Computed values

compound; system; theory; remark; result
AlN(0001), with three F for every four top Al atoms; "surface Al atom (bonded to 3 N and F; 1.8 Å below the adsorbate-free surface's top heavy atom) beside reacted AlMe2Cl (split into C2H6Al (on Al and F) and Cl (on Al)), coverage 1.00 per nm²"; r2SCAN ΔSCF on r2SCAN+rVV10 geometries; "its lab check passed, but had no case like this; the slab has an unscreened polarization field; the slab's own field lowers the top's lines by roughly 0.55 eV against the substrate's; its calibration, in a metal, may not carry over; other products may be lower"; core-level Al 2p3/2 binding energy (from the vacuum level of the adsorbate-free surface, calibrated to one measured line) 80.94 eV
bare (110) face of RuAl; "surface Al atom (bonded to 6 Ru and 3 Al, and to C of the adsorbate; level with the adsorbate-free surface's top heavy atom) beside reacted CF (split into C (on Al and Ru) and F (on Al and Ru)), coverage 1.00 per nm²"; PBEsol ΔSCF on r2SCAN+rVV10 geometries; "its lab check passed, but had no case like this; its calibration, in a metal, may not carry over; other products may be lower"; core-level Al 2p3/2 binding energy (from the Fermi level, calibrated to one measured line) 72.21 eV
adsorbate-free Al (111) facet; "surface Al atom (bonded to 6 Al, and to F of the adsorbate; 0.4 Å above the adsorbate-free surface's top heavy atom) beside reacted CF2 (split into CF (on Al) and F (on Al)), coverage 0.91 per nm²"; RPBE ΔSCF on r2SCAN+rVV10 geometries; "its lab check passed, but had no case like this; other products may be lower"; "core-level Al 2p3/2 binding energy (from the Fermi level, calibrated to one measured line) 72.96 eV; core-level Al 2p3/2 binding-energy shift (relative to the substrate's own line) 0.31 eV"
amorphous Al2O3 with 7.2 OH groups/nm²; "surface Al atom (bonded to 5 O, and to O of the adsorbate; 1.9 Å below the adsorbate-free surface's top heavy atom) beside intact adsorbed benzaldehyde, coverage 0.90 per nm²"; HSE06 ΔSCF on r2SCAN+rVV10 geometries; "its lab check passed, but had no case like this; one small patch, and a learned potential made the glass; the surface is metastable, as it has a lower form; its calibration, in a metal, may not carry over"; core-level Al 2p3/2 binding energy (from the vacuum level of the adsorbate-free surface, calibrated to one measured line) 79.97 eV
OH-terminated α-cristobalite SiO2(101) bearing 4.9 single Si–OH groups per square nanometer; Al atom (bonded to 4 C) of intact adsorbed Al2Me6, coverage 0.61 per nm²; PBEsol ΔSCF on r2SCAN+rVV10 geometries; "its lab check passed, but had no case like this; partly dissociated, with a bond stretched by over 18%; its calibration, in a metal, may not carry over"; core-level Al 2p3/2 binding energy (from the vacuum level of the adsorbate-free surface, calibrated to one measured line) 78.03 eV
Si(100)-(2×1) slab with one NH2 at the same end of every dimer in a row and one H at the opposite end; Al atom (bonded to 2 C and Cl, and to N of the surface) of intact adsorbed AlMe2Cl, coverage 0.85 per nm²; HSE06 ΔSCF on r2SCAN+rVV10 geometries; "its lab check passed, but had no case like this; its calibration, in a metal, may not carry over"; core-level Al 2p3/2 binding energy (from the vacuum level of the adsorbate-free surface, calibrated to one measured line) 77.29 eV
O(2×2)/Ru(0001) surface with hcp-site O at 1/4 ML coverage; Al atom (bonded to 2 C and Cl, and to O of the surface) of intact adsorbed AlMe2Cl, coverage 0.99 per nm²; r2SCAN ΔSCF on r2SCAN+rVV10 geometries; "its lab check passed, but had no case like this; its calibration, in a metal, may not carry over"; core-level Al 2p3/2 binding energy (from the Fermi level, calibrated to one measured line) 72.87 eV
bare (110) face of NiAl; "surface Al atom (bonded to 6 Ni and 2 Al, and to 2 O of the adsorbate; 0.3 Å above the adsorbate-free surface's top heavy atom) beside reacted O3 (split into 3 × O (on Al and Ni)), coverage 1.08 per nm²"; PBEsol ΔSCF on r2SCAN+rVV10 geometries; "its lab check passed, but had no case like this; its calibration, in a metal, may not carry over; other products may be lower"; core-level Al 2p3/2 binding energy (from the Fermi level, calibrated to one measured line) 73.03 eV
bare β-Si3N4(0001); Al atom (bonded to 3 C, and to N of the surface) of intact adsorbed AlMe3, coverage 0.67 per nm²; r2SCAN ΔSCF on r2SCAN+rVV10 geometries; "its lab check passed, but had no case like this; the surface is metastable, as it has a lower form; its calibration, in a metal, may not carry over; at best metastable, as a reacted form is lower"; core-level Al 2p3/2 binding energy (from the vacuum level of the adsorbate-free surface, calibrated to one measured line) 81.04 eV